DFT results

Crystal, Case, Method, Remark, ΔE_B(In 3d) with respect to the pristine-film In average [eV]
a-InGaZnO4 model prepared by cooling at 270 K/ps, "In atom (with a share of the trapped electrons; neighbours O at 2.17, 2.22, 2.28 and 2.42 Å; nearest metal Zn at 2.64 Å; 1.41 Å from the defect) at an O vacancy (charge 0; the missing O was bonded to 2 In and 2 Zn; nearest metals In at 1.4 Å, Zn at 2.0 Å, Zn at 2.0 Å, Zn at 3.3 Å and Ga at 3.3 Å)", LAK ΔSCF on r2SCAN geometries, not checked against measurements; a learned potential made the glass; the structure isn't a minimum in HSE06; includes a lasting rearrangement of the glass, -0.21